MoV3 (Cmcm, orthorhombic) / r2SCAN+D3(BJ) / calculated E_gap 0.00 eV
Nb7S12 (C2/m, monoclinic), 2D sheet, number of layers: 1 / r2SCAN+D3(BJ) / formation energy per atom -1.31 eV/atom
Ga2LaPdSi (Imm2, orthorhombic), (100) face, film 4.2 angstroms in thickness / DFT-HSE06 (remark: doubtful: it includes the strain energy of another functional's geometry) / surface energy γ 1.26 J/m2
Cl5Cs2OW (I4mm, tetragonal) / SCAN+rVV10 / calculated E_gap 0.00 eV